Calculations on the TiO$_2$(112) (I4$_1$/amd)/GaN(11-20) (P6$_3$mc) heterojunction with r²SCAN+rVV10 with HSE06 band edges yield a valence offset (film less substrate) of -1.28 eV and a conduction offset (film less substrate) of -0.890 eV. Experiment gives the interface of GaN with TiO2 a valence band offset of 0.09 eV (GaN's edge is the higher, oxidised Ti film, XPS) and a conduction band offset of 0.34 eV (GaN's edge is the higher, oxidised Ti film, XPS).
Calculations on As$_4$BeGa$_2$Si in #82 with G0W0 from r²SCAN (with r²SCAN's spin-orbit coupling added) yield a computed least direct gap by G0W0 with spin-orbit coupling of 1.95 eV and a computed excess of the least direct gap over the band gap by G0W0 with spin-orbit coupling of 0.14 eV.
With r2SCAN meta-GGA, we obtain for As$_8$BBeGa$_5$Si in #111 a net magnetic moment of 0.00 μB/atom.
With HSE06+SOC, we obtain for In0.375Ga0.625As0.0625Sb0.9375/In0.1875Al0.125Ga0.6875Sb on In0.125Al0.875Sb(001) an electron barrier from the first layer into the second of 0.220 eV, a hole barrier from the first layer into the second of 0.0602 eV, a computed first layer's gap of 0.246 eV and a computed second layer's gap of 0.526 eV.